## ZnMgO₂ (112̄0) surface [R3̄m, No. 166], 4.5 Å slab
DFT (PBE) results
remark: doubtful: it includes the strain energy of another functional's geometry
surface energy γ: 2.07 J/m²

## Sn₄Pd (001) surface [Ccce, No. 68], 9.6 Å slab
DFT (PBE) results
remark: doubtful: it includes the strain energy of another functional's geometry
surface energy γ: 0.61 J/m²

## marcasite-type RuTe2 [Pnnm], (100) surface, 13.4 Å film
rev-vdW-DF2 results
remark: doubtful: it includes the strain energy of another functional's geometry
surface energy γ: 1.57 J/m²

## TaNbAsP [Imm2], (010) surface, 6.8 Å film
DFT (PBE) results
remark: doubtful: it includes the strain energy of another functional's geometry
surface energy γ: 2.41 J/m²

## TiHfN₂ (110) surface [P4/mmm, No. 123], 11.1 Å slab
DFT (PBEsol) results
remark: doubtful: it includes the strain energy of another functional's geometry
surface energy γ: 1.56 J/m²

## ZnMg₄O₅ (010) surface [Immm, No. 71], 4.2 Å slab
rigid-ion Morse (force field) results
surface energy γ: 1.07 J/m²

## TiZrO₄ (001) surface [P2₁2₁2, No. 18], 11.4 Å slab
PET-OMAD-S (machine-learned potential) results
surface energy γ: 2.41 J/m²

## ZrO2 [Pnma], (010) surface, 3.4 Å film
rigid-ion Morse (force field) results
surface energy γ: 1.77 J/m²
experimental value: ZrO2 (amorphous): mean surface energy = 0.7 J/m² (surface enthalpy, derived from experimental data)

## CdMgSe₂ (112̄0) surface [P3m1, No. 156], 6.5 Å slab
MACE-MPA-0 (machine-learned potential) results
surface energy γ: 0.35 J/m²

## Al2PAs [R3m], (11-20) surface, 9.9 Å film
DFT (PBEsol) results
surface energy γ: 0.88 J/m²

## PdPtGeSi (100) surface [Pmn2₁, No. 31], 8.9 Å slab
DFT (PBE) results
remark: doubtful: it includes the strain energy of another functional's geometry
surface energy γ: 1.41 J/m²

## FeB-type TiB (001) surface, 9.1 Å slab
DFT (PBE) results
remark: doubtful: it includes the strain energy of another functional's geometry
surface energy γ: 3.10 J/m²